Computed values

- ordered GeSe0.25S0.75 (P-1), P_{S} defect: the study of a defect (r2SCAN+rVV10, against HSE06's band edges) defect formation energy at mid-gap under the most favorable growth conditions 0.35 eV